Computed values

formula & symmetry & system & experiment & functional & theoretical energy gap [eV] \\
\hline
Ta2VO6 & P-31m & (11-20) surface, 5.2 Å film & - & HSE & 0.7 \\
BaRh2B2 & I4/mmm & - & - & GGA-PBEsol & 0.0 \\
Hf2CSn & R3m & - & - & r2SCAN+SOC & 0.0 \\
alpha-quartz GeO2 & P3121 & - & band gap = 6.6 eV (hexagonal, quartz type) & HSE & 5.5 \\
AgCu4Al2 & - & (100) thin film, film thickness ~8 Å, plane indexed on the ordered lattice, Ni replacing the outermost Ag atoms & - & HSE & 0.0 \\
La4PS3 & I4/mmm & - & - & HSE12s & 0.0 \\
Cs4Mg2SnSi & Amm2 & - & - & B1WC & 0.9 \\
BaCoNiP2(100) & I-4m2 & 3.8 Å thick & - & GGA-PBEsol & 0.0 \\
Zn2Ga2Al3 & C2/m & (100) surface, 22.8 Å film & - & HSE & 0.0 \\
NaLiMgZrSe4 & P2/m & - & - & HSE & 1.3 \\
MgCdSTe(11-20) & R3m & 8.6 Å thick & - & HSE & 2.5 \\
Co2Ag2Cu & - & (001) film, about 11 Å thick (on the ordered crystal's own axes), with Ni for the outermost Ag & - & GGA-PBEsol & 0.0 \\
ScAgGa(11-20) & P63/mmc & 8.9 Å thick & - & GGA-PBEsol & 0.0 \\
ScZrRuIr(110) & F-43m & 4.5 Å thick & - & GGA-PBEsol & 0.0 \\
TaNiTe2 & Pmna & - & - & HSE06+D3(BJ) & 0.0 \\
Ti2WAl(110) & P4/mmm & 4.6 Å thick & - & PBEsol+DMFT & 0.0 \\
LuCl2Br & C2/m & - & - & HSE06+D3(BJ) & 5.6 \\
3R-CaGe2(11-20) & - & 9.9 Å thick & - & r²SCAN & 0.0 \\
Fe3Co2Pd & P4/mmm & - & - & HSE & 0.0 \\
Ti2VSn2S10 & C2/m & - & - & HSEsol & 0.6 \\
CaGa3Al(100) & I4mm & 6.5 Å thick & - & r2SCAN+SOC & 0.0 \\
Ag2In2Te3S & C2 & - & - & HSE06@PBE & 0.9 \\
NiAlS2(110) & I-42d & 7.3 Å thick & - & HSE & 2.6 \\
chalcopyrite ZnSiN2 & - & - & - & HSE & 4.6 \\